At the phonons at Γ and the response to a field (r2SCAN) level, Ca$_3$BN$_3$ in No. 123 shows a static dielectric constant used in AMSET of 15.7 and an effective PO phonon energy ħω_PO of 58 meV.

According to HSE06 with spin-orbit coupling, In2Ge2O7 in Fd-3m has an n-region electron density-of-states mass m$_{de}$ of 0.25 m0 and a calculated offset of the lowest direct gap above the band gap of 0.01 eV.

According to Meep, on r2SCAN, ScPtAl in No. 194 has an extinction ratio of the wire grid at 365 nm of 24.3 dB and a TM transmittance of the wire-grid polarizer at 365 nm of 65 %.

According to r2SCAN+rVV10, the (-111) surface of (XeF2)(N2O4) in P-1 (remark: may be polar) has a surface formation energy of 0.3 J m-2.

At the r2SCAN+U level, LiVO(PO4) in Pnma shows an average volume per atom of 10 Å^3/atom.

At the DFT (r2SCAN) level, La$_2$Hg$_3$Sn$_3$ in No. 47 shows a magnetic moment per atom of 0.0 μB/atom.

At the derived from AMSET without the carriers' screening of phonons (r2SCAN's bands fitted to HSE06's, with spin-orbit coupling), and from the phonons' Boltzmann equation (r2SCAN) level, MgZn$_2$Se$_3$ in No. 36 (temperature: 900, bands: hse06, carriers: electrons, doping: 19) shows a peak n-type ZT at 900 K with the lattice thermal conductivity scaled from 300 K of 0.117.

At the DFT (r2SCAN) level, the (100) surface plane of Cs$_2$K$_2$Cd$_3$O$_5$ in No. 2 shows a surface formation energy of 0.4 J m-2.

At the r2SCAN+U+rVV10 level, the (001) surface plane of Ba$_2$TiOF$_6$ in No. 9 shows a surface formation energy of 0.5 J m-2.

At the DFT (r2SCAN) level, HfCuSi2 in P4/nmm shows an average volume per atom of 15 Å^3/atom.

According to HSE06+D3, chalcopyrite CaGeN$_2$ has a ΔH$_f$ of -0.8 eV per atom.

At the r2SCAN+U level, La3Mo2O10 in P1 (remark: the magnetic order is undecided) shows a maximum on-site magnetic moment of 0.48 Bohr magnetons, a net magnetization of 0.05 T and an energy gain of the FM state over the most stable alternative spin configuration of 0.0 meV per magnetic atom.

At the r2SCAN+rVV10 level, CdSiAsP in No. 9 shows a mass per unit volume of 4.59 g/cm^3, an energy above the convex hull of competing phases of 3 meV atom⁻¹ and a cohesive energy of 3.42 eV per atom.

According to DFT (r2SCAN), BaHo$_2$PdO$_5$ in No. 127 (remark: 4f moments left out) has a magnetic moment per atom of 0.0 μB/atom.

At the an optimally tuned hybrid with spin-orbit coupling level, Cd$_2$Si$_2$AsP$_3$ in No. 5 shows a calculated E$_{gap}$ of 2.0 eV.

According to the Boltzmann equation for a metal (on r2SCAN's electron-phonon coupling, with PBEsol's spin-orbit correction), SrPt$_3$As in No. 99 has an electron mean free path λ at room temperature (r2SCAN, with any SOC correction) of 4.0 nm, a phonon contribution to the electrical resistivity at room temperature of 46.29 μΩ·cm, a line resistivity at 8 nm linewidth and 300 K (square cross-section, r2SCAN with any spin-orbit coupling correction) of 39.4 μΩ·cm, a Drude relaxation time at room temperature (r2SCAN, with any spin-orbit correction) of 5.5 fs, a resistivity along the most resistive direction divided by that along the least resistive (r²SCAN, any spin-orbit correction included) of 1.98 and a ρ$_{ph}$(300 K) along the best-conducting direction (r2SCAN, SOC-corrected where applicable) of 31.04 μΩ·cm.

At the DFT (r2SCAN) level, Mg3ZnS4 in P-43m shows a lattice contribution to the thermal conductivity at room temperature, maximized over direction (Boltzmann equation, r2SCAN functional) of 17.72 W m⁻¹ K⁻¹.

According to DFT (r2SCAN), TaNb2VTe8 in R3m (remark: the magnetic order is undecided) has a maximum on-site magnetic moment of 1.34 Bohr magnetons, a net magnetization of 0.13 T, a spin polarization ratio at the Fermi energy (absolute value) of 2 % and an energy gain of the FM state over the most stable alternative spin configuration of 0.0 meV per magnetic atom.

According to DFT (r2SCAN), SrCu$_2$SiSe$_4$ in No. 23 has a mass per unit volume of 4.92 g/cm^3, an energy above the convex hull of competing phases of 44 meV atom⁻¹ and a cohesive energy of 3.89 eV per atom.

According to DFT (r2SCAN), GaAlTe$_3$ in No. 9 has a ΔH$_f$ of -0.5 eV per atom.

According to DFT (r2SCAN), InNb$_3$O$_9$ in No. 4 has a magnetic moment per atom of 0.0 μB/atom.

At the hybrid DFT (HSE06) level, Hg4Te3S in P-4m2 shows a magnetic moment per atom of 0.0 μB/atom.

At the DFT (r2SCAN) level, the (131) surface plane of LaGeH in No. 63 shows a work function Φ of 2.9 eV.

According to r2SCAN+rVV10, TlLa4Te3 in I4/mmm has a calculated E$_{gap}$ of 0.0 eV.